Simulation summary

At the LDA level, AlB5N6 in P-62m shows a hole conductivity effective mass (directional harmonic mean) of 0.878 m_0.